Computed values

We ran PBE0-D3(BJ) on r2SCAN+rVV10 geometries on one Ne atom in amorphous ZnSnO3 (remark: not checked against measurements; a learned potential made the glass; in some cells the energy may include a settling of the glass, or a lower site may be missing, or the gas only turns or shifts at the saddle) and found that its overall diffusion barrier along the optimal minimum-energy path (MEP) through the glass, referenced to the lowest-energy site (3-cell median) is 1.70 eV.
When one Kr atom in Al2SiO5 with an amorphous structure (at one cell's bottleneck, in a ring of 5 Al, 1 Si and 6 O atoms, centred 1.09 Å from the nearest atom of the undisturbed glass, closest contact Kr to Al 2.42 Å) is calculated with rev-vdW-DF2 on r2SCAN+rVV10 geometries (remark: not checked against measurements; a learned potential made the glass; bonds of the glass change; counted from a lower form of the glass), the activation energy for diffusion, from the most stable site to the top of the easiest path through the glass is 4.09 eV.
We ran r2SCAN on r2SCAN+rVV10 geometries on one Kr atom in InGaZnO4 with an amorphous structure (at one cell's bottleneck, in a ring of 3 Ga, 2 In, 1 Zn and 6 O atoms, centred 0.95 Å from the nearest atom of the undisturbed glass, closest contact Kr to Zn 2.45 Å) (remark: not checked against measurements; a learned potential made the glass; bonds of the glass change; one of the path's saddles is unconfirmed, so the barrier may be too low; a lower path may be missing; the energy may include a settling of the glass) and found that its activation energy for diffusion, from the most stable site to the top of the easiest path through the glass is 2.63 eV.
We ran r2SCAN on r2SCAN+rVV10 geometries on one Ne atom in TiSi2O6 with an amorphous structure (remark: not checked against measurements; a learned potential made the glass; in some cells counted from a lower form of the glass) and found that its overall diffusion barrier along the optimal minimum-energy path (MEP) through the glass, referenced to the lowest-energy site (5-cell median) is 0.53 eV.